compound, system, theory, remark, result
bond scission of adsorbed CH3CH(CH3)CH(CH3)CH3 that gives CH3CH(CH3)C(CH3)CH3* and H* on ruthenium (10-11), -, optB88-vdW//rev-vdW-DF2, the same calculation in rev-vdW-DF2 missed its lab check, activation barrier from the adsorbed reactant 0.88 eV; energy of the transition state relative to the gas-phase reactant 0.00 eV
surface reaction MoO2Br2_ads → MoO2Br_ads + Br_ads on Mo(110) with 3.6 × 10¹⁴ cm⁻² of preadsorbed C2H5, periodic surface cell of 1.12 square nanometres, r2SCAN+rVV10//rev-vdW-DF2, "the same calculation in rev-vdW-DF2 missed its lab check on clean surfaces' barriers; the layer rearranges into a higher form than its reference, and a lower one may exist; the barrier may be too high, as the path starts above the reactants' lowest state; the saddle has no imaginary mode on a rigid slab", activation barrier from the adsorbed reactant 0.78 eV
bond scission of adsorbed CH2CO that gives CHCO* and H* on rhodium (111), -, optB88-vdW//rev-vdW-DF2, the same calculation in rev-vdW-DF2 missed its lab check, activation barrier from the adsorbed reactant 0.55 eV; energy of the transition state relative to the gas-phase reactant -1.16 eV
cyclo[CCCHCHCHCH]* → cyclo[CCCCHCHCH]* + H* on Ir(111), -, r2SCAN+rVV10//rev-vdW-DF2, the same calculation in rev-vdW-DF2 missed its lab check, activation barrier from the adsorbed reactant 1.09 eV